{"compound": "Ag8Co", "space_group": "I4/mmm", "method": "PBEsol", "remark": "not the ground state", "volume per atom [Å³/atom]": 16.1}
{"compound": "PbCaTeO6", "space_group": "P312", "method": "HSE06", "computed band gap [eV]": 3.49}
{"compound": "Cu3Co5", "space_group": "Pmm2", "system": "on the lattice of Rh3Co5", "method": "PBEsol", "magnetic moment per atom [μB/atom]": 1.05}
{"compound": "FeCoV", "space_group": "P4/nmm", "method": "MACE-MPA-0 (machine-learned potential)", "elastic constant C44 [GPa]": 96.01, "Poisson's ratio (Hill)": 0.355}
{"compound": "Ge-III", "system": "(100)-plane biaxial strain: +3%, cell clamped out of plane", "method": "HSE06", "remark": "doubtful: the k-mesh, or the interpolation on it, may be too coarse", "photon energy at which the absorption coefficient reaches 10 μm⁻¹ [eV]": 1.566}
{"compound": "CoIr2Y2", "space_group": "Immm", "system": "under 10 GPa", "method": "PBEsol+DMFT", "largest long-lived d-shell local moment in the paramagnetic state [Bohr magnetons]": 0.870, "maximum equal-time d-shell moment [Bohr magnetons]": 1.616, "quasiparticle mass enhancement": 2.006}
{"compound": "Pd3Co8", "space_group": "C2/m", "method": "BEEF-vdW", "remark": "doubtful: it includes the strain energy of another functional's geometry", "ΔHf [eV atom⁻¹]": 0.11}
{"compound": "Sn2Rh", "space_group": "Fm-3m", "method": "r2SCAN", "density ρ [g cm⁻³]": 8.847, "mean NN distance [Å]": 2.748, "length of lattice vector a [Å]": 6.346, "Rh-site bond length averaged over the 8 nearest neighbours [Å]": 2.748, "experiment": "Sn2Rh (CoGe2 type): density = 9.39 g/cm³ (low-temperature form)"}
{"compound": "Ir2CoPt", "space_group": "P4mm", "system": "spins up-down-up-down", "method": "WC", "magnetic moment per atom [μB/atom]": 0.00}
{"compound": "Ti2MoS4Se2", "space_group": "P-3m1", "method": "HSE06", "computed band gap [eV]": 0.00}
{"compound": "C2H3HgClN", "space_group": "P21/m", "method": "PBEsol+D3", "remark": "doubtful: it includes the strain energy of another functional's geometry", "ΔHf [eV atom⁻¹]": 0.02}
{"compound": "paraelectric thiourea (CH4N2S)", "system": "under 3 GPa", "method": "HSE06+D3", "computed band gap [eV]": 4.30}